formula & space group & theory & result \\
\hline
TeI$_2$Br$_2$ & P$\bar{1}$ & r²SCAN+rVV10 & magnetic moment 0.0 μB per atom \\
ReB & Pmma & PBE & formation energy 0.0 eV per atom \\